Computed values

Q: What does r2SCAN give for a Ba3Gd2O7(101) slab (space group #139) (outermost layer a half layer of Ba, subsurface O)?
A: The local moment on the gadolinium atoms nearest the surface is 6.67 μ_B and the local moment on the oxygen atoms nearest the surface is 0.65 μ_B.

Q: What does r2SCAN give for the (103) surface of V7O13 (space group P-1) (ending in half a plane of O over half a plane of O and O)?
A: The local moment on the vanadium atoms nearest the surface is 0.87 μ_B.